DFT results

Within r2SCAN meta-GGA, orthorhombic tungsten(IV) telluride (r2SCAN-relaxed structure, a < b < c) (remark: without dispersion, so weakly bound layers or chains may lie too far apart; its Fermi surface is small, so slight doping could change this greatly) is found to have a product ρλ of resistivity and mean free path (constant mean free path, along a) of 177 ×10⁻¹⁶ Ω m², a product ρλ of resistivity and mean free path (constant mean free path, along b) of 148 ×10⁻¹⁶ Ω m², a product ρλ of resistivity and mean free path (constant mean free path, along c) of 820 ×10⁻¹⁶ Ω m² and a product ρλ of resistivity and mean free path (constant mean free path, from the conductivity's mean over directions) of 220 ×10⁻¹⁶ Ω m².
L12 Al3Lu (space group Pm-3m) was studied in TASK (remark: not checked against measurements), where its product ρλ of resistivity and mean free path (constant mean free path) equals 13.8 ×10⁻¹⁶ Ω m².
Within LAK, hexagonal strontium digallide (space group P6/mmm, hexagonal) (cell and coordinates from the r²SCAN meta-GGA) is found to have a product ρλ of resistivity and mean free path (constant mean free path, along a) of 17.2 ×10⁻¹⁶ Ω m², a product ρλ of resistivity and mean free path (constant mean free path, along c) of 38.5 ×10⁻¹⁶ Ω m² and a product ρλ of resistivity and mean free path (constant mean free path, from the conductivity's mean over directions) of 21.1 ×10⁻¹⁶ Ω m².
BaPb3-type yttrium trialuminide (cell and coordinates from the r²SCAN meta-GGA) was studied in r2SCAN+SOC, where its product ρλ of resistivity and mean free path (constant mean free path, along a) equals 19.8 ×10⁻¹⁶ Ω m², its product ρλ of resistivity and mean free path (constant mean free path, along c) equals 17.9 ×10⁻¹⁶ Ω m² and its product ρλ of resistivity and mean free path (constant mean free path, from the conductivity's mean over directions) equals 19.1 ×10⁻¹⁶ Ω m².
Within RPBE, tetragonal Mo5Si3 (space group I4/mcm) (remark: not checked against measurements) is found to have a product ρλ of resistivity and mean free path (constant mean free path, along a) of 15.5 ×10⁻¹⁶ Ω m², a product ρλ of resistivity and mean free path (constant mean free path, along c) of 17.4 ×10⁻¹⁶ Ω m² and a product ρλ of resistivity and mean free path (constant mean free path, averaged over directions) of 16.1 ×10⁻¹⁶ Ω m².
orthorhombic NbNiP (space group Pnma, orthorhombic) (r2SCAN-relaxed structure, b < a < c) was studied in r2SCAN+SOC, where its product ρλ of resistivity and mean free path (constant mean free path, along a) equals 43.0 ×10⁻¹⁶ Ω m², its product ρλ of resistivity and mean free path (constant mean free path, along b) equals 44.9 ×10⁻¹⁶ Ω m², its product ρλ of resistivity and mean free path (constant mean free path, along c) equals 38.3 ×10⁻¹⁶ Ω m² and its product ρλ of resistivity and mean free path (constant mean free path, from the conductivity's mean over directions) equals 41.9 ×10⁻¹⁶ Ω m².
Within TASK, orthorhombic Al2Ti (space group Cmmm, orthorhombic) (cell chosen so that a < b) (remark: not checked against measurements) is found to have a product ρλ of resistivity and mean free path (constant mean free path, along a) of 14.8 ×10⁻¹⁶ Ω m², a product ρλ of resistivity and mean free path (constant mean free path, along b) of 20.0 ×10⁻¹⁶ Ω m², a product ρλ of resistivity and mean free path (constant mean free path, along c) of 23.8 ×10⁻¹⁶ Ω m² and a product ρλ of resistivity and mean free path (constant mean free path, averaged over directions) of 18.8 ×10⁻¹⁶ Ω m².
Within RPBE, hexagonal Re2C (space group P63/mmc, hexagonal) (remark: not checked against measurements) is found to have a product ρλ of resistivity and mean free path (constant mean free path, along a) of 16.2 ×10⁻¹⁶ Ω m², a product ρλ of resistivity and mean free path (constant mean free path, along c) of 6.79 ×10⁻¹⁶ Ω m² and a product ρλ of resistivity and mean free path (constant mean free path, averaged over directions) of 11.1 ×10⁻¹⁶ Ω m².
tetragonal Pt5ZnAs (space group P4/mmm, tetragonal) (cell and coordinates from the r²SCAN meta-GGA) was studied in r2SCAN+SOC, where its product ρλ of resistivity and mean free path (constant mean free path, along a) equals 16.3 ×10⁻¹⁶ Ω m², its product ρλ of resistivity and mean free path (constant mean free path, along c) equals 17.9 ×10⁻¹⁶ Ω m² and its product ρλ of resistivity and mean free path (constant mean free path, from the conductivity's mean over directions) equals 16.8 ×10⁻¹⁶ Ω m².
Nb3Sb (space group Pm-3n) (r2SCAN structure) was studied in LAK, where its product ρλ of resistivity and mean free path (constant mean free path) equals 31.9 ×10⁻¹⁶ Ω m².
tetragonal Zr3Al2 (space group P42/mnm, tetragonal) (cell and coordinates from the r²SCAN meta-GGA) was studied in LAK, where its product ρλ of resistivity and mean free path (constant mean free path, along a) equals 22.8 ×10⁻¹⁶ Ω m², its product ρλ of resistivity and mean free path (constant mean free path, along c) equals 11.1 ×10⁻¹⁶ Ω m² and its product ρλ of resistivity and mean free path (constant mean free path, from the conductivity's mean over directions) equals 16.9 ×10⁻¹⁶ Ω m².
orthorhombic LaNi2In (space group Pmma, orthorhombic) (r2SCAN-relaxed structure, b < a < c) was studied in r2SCAN meta-GGA, where its product ρλ of resistivity and mean free path (constant mean free path, along a) equals 16.8 ×10⁻¹⁶ Ω m², its product ρλ of resistivity and mean free path (constant mean free path, along b) equals 15.7 ×10⁻¹⁶ Ω m², its product ρλ of resistivity and mean free path (constant mean free path, along c) equals 20.8 ×10⁻¹⁶ Ω m² and its product ρλ of resistivity and mean free path (constant mean free path, from the conductivity's mean over directions) equals 17.5 ×10⁻¹⁶ Ω m².
Within HSE06 hybrid DFT, tetragonal HfNi4P2 (space group P42/mnm, tetragonal) (cell and coordinates from the r²SCAN meta-GGA) is found to have a product ρλ of resistivity and mean free path (constant mean free path, along a) of 11.6 ×10⁻¹⁶ Ω m², a product ρλ of resistivity and mean free path (constant mean free path, along c) of 11.9 ×10⁻¹⁶ Ω m² and a product ρλ of resistivity and mean free path (constant mean free path, from the conductivity's mean over directions) of 11.7 ×10⁻¹⁶ Ω m².
Within HSE06 hybrid DFT, cubic LiAg2Ge (space group Fm-3m, cubic) (cell and coordinates from the r²SCAN meta-GGA) is found to have a product ρλ of resistivity and mean free path (constant mean free path) of 11.7 ×10⁻¹⁶ Ω m².
monoclinic PdBi (space group P21/c, monoclinic) (r²SCAN geometry, a < c < b setting) was studied in r2SCAN meta-GGA, where its product ρλ of resistivity and mean free path (constant mean free path, from the conductivity's mean over directions) equals 14.5 ×10⁻¹⁶ Ω m².
Within r2SCAN meta-GGA, orthorhombic ZrPt (space group Cmcm, orthorhombic) (r²SCAN geometry, a < c < b setting) (remark: the lattice has imaginary phonons at 295 K in one or more functionals) is found to have a product ρλ of resistivity and mean free path (constant mean free path, along a) of 12.8 ×10⁻¹⁶ Ω m², a product ρλ of resistivity and mean free path (constant mean free path, along b) of 22.8 ×10⁻¹⁶ Ω m², a product ρλ of resistivity and mean free path (constant mean free path, along c) of 22.1 ×10⁻¹⁶ Ω m² and a product ρλ of resistivity and mean free path (constant mean free path, from the conductivity's mean over directions) of 17.9 ×10⁻¹⁶ Ω m².
Within r2SCAN+SOC, CsCl-type LuPd (space group Pm-3m) (r2SCAN structure) is found to have a product ρλ of resistivity and mean free path (constant mean free path) of 8.51 ×10⁻¹⁶ Ω m².
ScNiGa2 (space group Cmcm) (r2SCAN structure, axes a < c < b) was studied in r2SCAN meta-GGA, where its product ρλ of resistivity and mean free path (constant mean free path, along a) equals 11.3 ×10⁻¹⁶ Ω m², its product ρλ of resistivity and mean free path (constant mean free path, along b) equals 18.4 ×10⁻¹⁶ Ω m², its product ρλ of resistivity and mean free path (constant mean free path, along c) equals 19.8 ×10⁻¹⁶ Ω m² and its product ρλ of resistivity and mean free path (constant mean free path, from the conductivity's mean over directions) equals 15.5 ×10⁻¹⁶ Ω m².
Within r2SCAN meta-GGA, Rb5Cd2Tl11 (space group Amm2) (r2SCAN structure, axes a < c < b) is found to have a product ρλ of resistivity and mean free path (constant mean free path, along a) of 23.0 ×10⁻¹⁶ Ω m², a product ρλ of resistivity and mean free path (constant mean free path, along b) of 266 ×10⁻¹⁶ Ω m², a product ρλ of resistivity and mean free path (constant mean free path, along c) of 544 ×10⁻¹⁶ Ω m² and a product ρλ of resistivity and mean free path (constant mean free path, from the conductivity's mean over directions) of 61.1 ×10⁻¹⁶ Ω m².
Within r2SCAN meta-GGA, CuAu-type NaBi (cell and coordinates from the r²SCAN meta-GGA) (remark: without dispersion, so weakly bound layers or chains may lie too far apart; the lattice has imaginary phonons at 295 K in one or more functionals) is found to have a product ρλ of resistivity and mean free path (constant mean free path, along a) of 9.48 ×10⁻¹⁶ Ω m², a product ρλ of resistivity and mean free path (constant mean free path, along c) of 36.8 ×10⁻¹⁶ Ω m² and a product ρλ of resistivity and mean free path (constant mean free path, from the conductivity's mean over directions) of 12.6 ×10⁻¹⁶ Ω m².
Within r2SCAN meta-GGA, Cu3Au-type HfIr3 (cell and coordinates from the r²SCAN meta-GGA) is found to have a product ρλ of resistivity and mean free path (constant mean free path) of 8.45 ×10⁻¹⁶ Ω m².
Within LAK, hexagonal SrGaGe (space group P63/mmc, hexagonal) (cell and coordinates from the r²SCAN meta-GGA) is found to have a product ρλ of resistivity and mean free path (constant mean free path, along a) of 38.0 ×10⁻¹⁶ Ω m², a product ρλ of resistivity and mean free path (constant mean free path, along c) of 21.0 ×10⁻¹⁶ Ω m² and a product ρλ of resistivity and mean free path (constant mean free path, from the conductivity's mean over directions) of 30.0 ×10⁻¹⁶ Ω m².
Within TASK, L10 PtZn (remark: not checked against measurements) is found to have a product ρλ of resistivity and mean free path (constant mean free path, along a) of 12.7 ×10⁻¹⁶ Ω m², a product ρλ of resistivity and mean free path (constant mean free path, along c) of 8.10 ×10⁻¹⁶ Ω m² and a product ρλ of resistivity and mean free path (constant mean free path, averaged over directions) of 10.7 ×10⁻¹⁶ Ω m².
Within r2SCAN meta-GGA, tetragonal LaIrIn5 (space group P4/mmm, tetragonal) (cell and coordinates from the r²SCAN meta-GGA) is found to have a product ρλ of resistivity and mean free path (constant mean free path, along a) of 16.0 ×10⁻¹⁶ Ω m², a product ρλ of resistivity and mean free path (constant mean free path, along c) of 24.3 ×10⁻¹⁶ Ω m² and a product ρλ of resistivity and mean free path (constant mean free path, from the conductivity's mean over directions) of 18.0 ×10⁻¹⁶ Ω m².